Task: estimate the r2SCAN result for an ordered substitutional alloy with Pt occupying 1/16 of the W sites in W (Im-3m, #229) (uncharged W15Pt ordered cell, symmetry Pm-3m) (remark: good to about 1 Å³).
Answer: ΔV per Pt atom vs. the undoped host -0.1 Å3